Simulation summary

bare non-crystalline InGaZnO4, recoil ejection of Zn from the surface, primary knock-on atom Zn, 1.55 Å deeper than the outermost atom, 3 Zn–O bonds to the slab, directed along the normal toward vacuum, 1.16 nm² cell, 0 K / r²SCAN (remark: a learned potential made the glass) / average Zn-O bond length to the surface before the kick 1.92 Å / initial Bader charge of the Zn recoil atom 1.25 e / avg. Bader charge (bonded O neighbors, pre-kick) -1.24 e